FePdPt2 (P4/mmm) was studied in MACE-MPA-0 (machine-learned potential), where its formation energy equals -0.18 eV/atom.

In4AsPSb2 (Pm) (1 + 1 superlattice) was studied in r²SCAN, where its formation energy equals -0.26 eV/atom.

MnFeNi2Ge2 (P-6m2) (periodic 2/2 multilayer) was studied in revPBE (remark: doubtful: it includes the strain energy of another functional's geometry), where its formation energy equals -0.16 eV/atom.

Within PET-OMAD-S (machine-learned potential), B2PSb (R3m) is found to have a formation energy of 0.10 eV/atom.